DFT results

Calculations on a Ga substitutional on Ge in ordered PtGe0.5Si0.5 (Pmma) (Ga doping level: 25%) with optB88-vdW yield a DOS within ~0.4 eV of EF of 0.175 states/eV per atom.
Calculations on a neutral Si vacancy (site 1 of 8) in Zr2Ti5NiSi8 (Pm) (32-atom cell) with HISS yield a DOS within ~0.4 eV of EF of 0.376 states/eV per atom.
Calculations on InZn3Y4 (R-3m) with r²SCAN yield a DOS within ~0.4 eV of EF of 0.696 states/eV per atom.
Calculations on a neutral missing Ru atom (next to 2 Co, 2 Nb, 4 Ru and 6 Ti) in CoRu3NbTi3 (Amm2) (cell size N_atoms = 32) with GGA-PBEsol yield a DOS within ~0.4 eV of EF of 0.721 states/eV per atom, a spin polarization around the Fermi energy of 9.98 %, a total spin magnetic moment of the cell of 3.079 μ_B and a max. atomic spin moment ms of 0.858 μ_B.
Calculations on a Si substitutional on As (9-fold site) in Pd6CaAs4 (P-6m2) (substitution level 1/12) with r²SCAN yield a DOS within ~0.4 eV of EF of 0.494 states/eV per atom.
Calculations on a Zr substitutional on Ti (15-fold site) in PtTi3O (I4/mcm) (Zr doping level: 4.17%) with r²SCAN yield a DOS within ~0.4 eV of EF of 0.900 states/eV per atom.
With r²SCAN, we obtain for AlFeRu2 (P4/mmm) a DOS within ~0.4 eV of EF of 0.589 states/eV per atom, a spin polarization around the Fermi energy of 16.22 % and a max. atomic spin moment ms of 2.911 μ_B.
Calculations on a neutral Mo vacancy (site 2 of 3) in V4Mo5 (C2/m) (36-atom cell) with r2SCAN+rVV10 yield a DOS within ~0.4 eV of EF of 0.751 states/eV per atom.
Calculations on an O substitutional on B in CuAl2-type dichromium boride (O doping level: 12.5%) with GGA-PBEsol yield a DOS within ~0.4 eV of EF of 0.869 states/eV per atom.
Calculations on Sr3BiO6 (R-3) with r²SCAN yield a DOS within ~0.4 eV of EF of 0.965 states/eV per atom.
Calculations on neutral Ni on the Pd site (next to 4 Ni, 4 Pd and 4 Sn) in Sn2Ni3Pd3 (Pmmm) (cell size N_atoms = 32) with r²SCAN yield a DOS within ~0.4 eV of EF of 0.715 states/eV per atom.
Calculations on a neutral missing P atom in MnRbP (P4/nmm) (cell size N_atoms = 24) with HSE06 yield a DOS within ~0.4 eV of EF of 0.402 states/eV per atom and a spin polarization around the Fermi energy of 22.34 %.